Computed values

With DFT (LDA), we obtain for tetragonal ZnZr2 (space group I4/mmm) a mean density of states in a window of roughly ±0.2 eV centred on E_F of 1.048 states/eV per atom.
With PBE+U, we obtain for Sr6Cr5PtO18 (space group P3m1) an a-axis lattice constant of 5.574 Å and a cell parameter along the c axis of 13.88 Å.
Calculations on tetragonal PbSnZr2O6 (space group P4/mmm) with MACE-MPA-0 (machine-learned potential) (remark: without LO-TO splitting) yield a highest optical phonon frequency at Γ of 736 cm^-1.
With DFT-PBE, we obtain for monoclinic hafnia (space group P2_1/c) (+2% biaxial strain parallel to (001), zero out-of-plane strain) an average nearest-neighbor distance of 2.115 Å, a shortest O–neighbor distance in the first coordination shell of 2.082 Å and a largest O–ligand distance in the first coordination shell of 2.332 Å.